DFT results

formula; symmetry; system; method; remark; result
HfAlC2; P4/mmm; (110) surface, 9.0 Å film; MGGAC; doubtful; density of states within about 0.2 eV of the Fermi level 0.554 states/eV per atom
Sc8MnFeCu6; Fmmm; -; PBEsol; -; formation energy -0.20 eV per atom
Pt3 Se4 Te2; No. 146; substitutional As impurity at the Te site (site 2 of 2), 1 in every 8 substituted; rev-vdW-DF2; -; substitution energy 0.02 eV
C1 Mo1 N4 Nb4; No. 156; neutral N on the C site, supercell size: 40 atoms, reference: pure elements; HSE06; doubtful: it includes the strain energy of another functional's geometry; formation energy -0.90 eV
(10-10) Al1 Ga2 Sb3 surface; No. 186; film thickness 7.5 Å; HSE06; -; calculated smallest direct gap 1.198 eV
(010) Ag2 S5 Sr2 Zr1 surface; No. 12; film thickness 3.9 Å; PBEsol; -; ionization energy 5.93 eV
Cd3 Mg3 Se8 Zn2; No. 81; substitutional Sb impurity at the Cd site (site 2 of 2), 1 in every 6 substituted; r2SCAN; -; substitution energy 3.21 eV
Al1 O4 W1; No. 12; substitutional Sb impurity at the W site, 1 in every 6 substituted; HSE06; -; "calculated widest gap near the Fermi level 2.133 eV; calculated gap between filled and empty levels 0.200 eV; largest spin moment on one atom 0.505 μB"
Ba1 Br2 H1; No. 10; -; r2SCAN; -; "calculated widest gap near the Fermi level 5.196 eV; calculated gap between filled and empty levels 5.196 eV"
Mo2 S1 Se2 Te1; No. 31; neutral Te monovacancy, supercell size: 24 atoms, reference: pure elements; MS-B86bl; doubtful: it includes the strain energy of another functional's geometry; formation energy 1.95 eV
(11-20) Cd4 S4 Se1 Zn1 surface; No. 160; film thickness 8.2 Å; HSE06; -; ionization energy 6.55 eV
NbW3S6Te2; Cm; neutral S vacancy (site 4 of 6), 24-atom cell; MS0; -; density of states within about 0.4 eV of the Fermi level 0.349 states/eV per atom
(110) Ge1 In1 Ni1 surface; No. 216; film thickness 10.4 Å; r2SCAN; -; work function 4.53 eV
Si2CN4; Aea2; -; LDA; -; "calculated widest gap near the Fermi level 4.274 eV; calculated gap between filled and empty levels 4.274 eV"
O4 Sn1 Sr2; No. 138; substitutional Hf impurity at the Sn site, 1 in every 4 substituted; r²SCAN+rVV10; -; substitution energy -5.59 eV
C2 Ga1 Ta4 Zn1; No. 187; -; HISS+SOC; -; calculated band gap 0.00 eV
(100) Pd1 Zn3 surface; No. 139; film thickness 5.5 Å; r²SCAN+SOC; -; density of states within about 0.2 eV of the Fermi level 0.342 states/eV per atom
Ta1 W5; No. 12; neutral Ta on the W site (site 1 of 3), 36 atoms per supercell; r2SCAN; -; density of states within about 0.4 eV of the Fermi level 0.373 states/eV per atom
Cd2 Mg1 S1 Se2; No. 36; -; r2SCAN; -; formation energy -1.04 eV per atom
Mg2Si; Pnma; (010) surface, 8.3 Å film; r2SCAN; -; "mean distance to the nearest neighbour 2.643 Å; distance between the film's outermost nuclei 6.446 Å; shortest distance between two atoms 2.591 Å"
Hg1 Mg1 P4 Pb2; No. 82; -; HSE06; -; electron effective mass 0.03 electron masses
Sr3VSi2O8; P-3m1; neutral Si vacancy, 42-atom cell; r²SCAN+D3(BJ)-ATM; -; "net spin moment of the cell 5 μB; largest spin moment on one atom 1.273 μB"
As2 Ga3 In2 P3; No. 160; -; r²SCAN+D3(BJ)-ATM; -; "calculated widest gap near the Fermi level 0.643 eV; calculated gap between filled and empty levels 0.643 eV"
Ni4 Sn2 Sr1; -; film with its surfaces parallel to the (101) planes, film thickness ~8 Å; PBEsol; -; "lattice constant a 7.772 Å; lattice constant b 10.94 Å; mean distance to the nearest neighbour 2.508 Å; height between the outermost atoms 7.261 Å"